formula	symmetry	functional	result
cubanite (CuFe2S3)	-	r²SCAN	electron effective mass along a 1.7 m₀; electron effective mass me* along the c direction 2.4 m₀; electron effective mass me* along the b direction 3.5 m₀
BaCe(PO4)2	C2/c	r²SCAN	electron effective mass me* along the c direction 34 m₀
C5H6N6S4	P-1, No. 2	r²SCAN+rVV10	conduction-band effective mass at 9° to the b direction 2.3 m₀; electron effective mass at 26° from the normal to the bc plane 7.5 m₀; electron m* at 3° relative to [10−1] 16 m₀
Er2O6U	Immm, No. 71	r²SCAN	electron effective mass along a 1.2 m₀; electron effective mass me* along the b direction 22 m₀
Ba3CuO9Sb2	C2/m, No. 12	r²SCAN	electron effective mass me* along the b direction 0.32 m₀; electron m* at 13° relative to [10−1] 0.34 m₀; electron effective mass in a direction tilted 22 degrees from the perpendicular to the ab plane 0.44 m₀
Ca4Na3O15P3Te	P63, No. 173	r²SCAN	electron effective mass in the ab plane 30 m₀; electron effective mass me* along the c direction 0.78 m₀
Cu2Co3Mn3O16	Cm	r²SCAN+U	electron effective mass at 8° from the normal to the bc plane 10 m₀; electron effective mass me* along the b direction 17 m₀; effective mass of electrons at an angle of 8° to the crystallographic c axis 21 m₀
C12H18O2S	P-1, No. 2	r²SCAN+rVV10	effective mass of electrons at an angle of 8° to the crystallographic c axis 3.3 m₀; conduction-band effective mass at 6° to the b direction 6.5 m₀; electron effective mass at 7° from the normal to the bc plane 23 m₀
BiO4Sm	C2/c, No. 15	r²SCAN	effective mass of electrons at an angle of 4° to the crystallographic c axis 0.32 m₀; electron effective mass me* along the b direction 0.42 m₀; electron effective mass at 4° from the normal to the bc plane 0.46 m₀
C5H4O2S3	P21/c, No. 14	r²SCAN+rVV10	electron effective mass me* at 13° from a 1.8 m₀; electron effective mass in a direction tilted 13 degrees from the perpendicular to the ab plane 4.1 m₀
Cu2F8Mn	I-42m, No. 121	r²SCAN+U	electron effective mass in the ab plane 7.0 m₀
BClH4Na2O4	P4/nmm, No. 129	r²SCAN	electron effective mass in the ab plane 0.51 m₀; electron effective mass me* along the c direction 0.50 m₀
FNa5O16Si4Tm4	I-4, No. 82	r²SCAN	electron effective mass in the ab plane 0.49 m₀; electron effective mass me* along the c direction 0.52 m₀
AuSb2H4F16	P-1	r²SCAN+rVV10	electron effective mass me* at 3° from a 11 m₀
C9H5AsS2	P21/c, No. 14	r²SCAN+rVV10	electron effective mass me* along the b direction 1.0 m₀; electron m* at 11° relative to [101] 8.6 m₀; electron m* at 13° relative to [10−1] 17 m₀
HNi2O6Te	P1, No. 1	r²SCAN+U	effective mass of electrons at an angle of 3° to the crystallographic c axis 4.2 m₀; electron effective mass me* at 4° from a 5.4 m₀; effective mass of electrons (3° from the normal to the a–c plane) 46 m₀